Computed values

According to ωB97X-D3(BJ), gaseous LuCl3⁺ (doublet, cation of: lutetium trichloride) has a length of the shortest bond between central Lu and ligand Cl of 2.307 Å, a maximum centre-to-ligand Lu–Cl distance of 2.445 Å, a smallest Cl–Lu–Cl bond angle of 66 degrees and a widest angle at lutetium between two Lu–Cl bonds of 116 degrees.